DFT results

[scalar-relativistic PBE0] C–Ag pair (neutral atoms, isolated), lowest-lying state found, measured from the free-atom dissociation limit (remark: not checked against measurements): interaction potential at an internuclear distance of 1 Å = 37.53 eV, interaction potential at an internuclear distance of 1.1 Å = 22.62 eV, interaction potential at an internuclear distance of 1.2 Å = 13.32 eV, interaction potential at an internuclear distance of 1.3 Å = 7.451 eV, interaction potential at an internuclear distance of 1.4 Å = 3.732 eV, interaction potential at an internuclear distance of 1.5 Å = 1.386 eV